{"compound": "NaAgIn2Se4", "space_group": "#39", "method": "DFT (PBEsol)", "total-energy difference E − E(ordered I-4) [meV atom⁻¹]": 38.72}
{"compound": "CdHgZn2S4", "space_group": "#40", "method": "rSCAN", "remark": "doubtful: it includes the strain energy of another functional's geometry", "total-energy difference E − E(ordered I-4) [meV atom⁻¹]": 13.24}
{"compound": "NaLiInGaS4", "space_group": "#1", "method": "r2SCAN meta-GGA", "remark": "doubtful: it includes the strain energy of another functional's geometry", "total-energy difference E − E(ordered I-4) [meV atom⁻¹]": 74.30}
{"compound": "AgLiIn2Te4", "space_group": "#42", "method": "HSE06 hybrid DFT", "remark": "doubtful: it includes the strain energy of another functional's geometry", "total-energy difference E − E(ordered I-4) [meV atom⁻¹]": 10.30}